DFT results

| crystal | space group | case | functional | remark | result |
|---|---|---|---|---|---|
| Ga3AlN4 | R3m | - | r2SCAN | - | lattice constant a 3.158 Å; lattice constant c 30.95 Å |
| Cd6ZnTe7 | R3m | neutral V_Te center (site 7 of 7), 42-atom supercell, referenced to the pure elements | r2SCAN | - | formation energy 2.86 eV |
| Y2STeSe | Cm | - | rev-vdW-DF2 | - | hole mass (harmonic mean over directions) 0.735 m_e; energy of mixing from Y2SSe2 and Y2STe2 in the R3m structure 13.97 meV/atom |
| PtPdTe3Se | P3m1 | - | LDA | - | density of states within about 0.2 eV of the Fermi level 0.493 states/eV per atom |
| Y4CuIn (001) | P2_1/m | film 8.4 angstroms in thickness | N12 | - | density of states within about 0.2 eV of the Fermi level 1.144 states/eV per atom |
| CdZn4S3Te2 | Imm2 | (010) surface, 8.1 Å film | optPBE-vdW | - | electron affinity 4.14 eV |
| Mo4S2SeTe5 | P3m1 | As_S center (site 2 of 2), site fraction 1/6 | r2SCAN+rVV10 | - | substitution energy 1.35 eV |
| ZrTi2TaGe2 | P4mm | neutral Ta vacancy, 24-atom cell, from the pure elements | BEEF-vdW | doubtful: it includes the strain energy of another functional's geometry | formation energy 2.70 eV |
| Hf3Cu4Si2 | P-62m | Ni_Cu center (12-fold site), site fraction 1/12 | PBEsol | - | substitution energy -0.51 eV |
| cubic calcium fluoride (311) | - | film 11.4 angstroms in thickness | HSE06 | - | electron affinity 1.22 eV |
| Rb3AuI2 (100) | I4/mmm | film 5.1 angstroms in thickness | HSE06 | - | surface energy 0.14 J/m2 |
| CuAl2AsSe2 (100) | I-4m2 | film 7.9 angstroms in thickness | PBEsol | - | work function 4.50 eV |
| InGaSSe | - | Pb_Ga center in a sheet, site fraction 1/9 | SOGGA | doubtful | work function 5.13 eV |
| A15 Ti3Au | - | In_Ti center, site fraction 1/24 | HSE12s | - | density of states within about 0.4 eV of the Fermi level 0.711 states/eV per atom |
| Sn2Ge3STe4 | Cm | - | PET-MAD-S 1.6 (machine-learned potential) | - | shear modulus (Hill average) 14.99 GPa; Young's modulus (Hill average) 37.11 GPa; Poisson's ratio (Hill average) 0.237; longitudinal speed of sound in a polycrystal 2.805 km/s; transverse speed of sound in a polycrystal 1.646 km/s; elastic Debye temperature 174.9 K |
| TiW2CrN2 (110) | P4mm | film 6.3 angstroms in thickness | r2SCAN | - | density of states within about 0.2 eV of the Fermi level 0.563 states/eV per atom |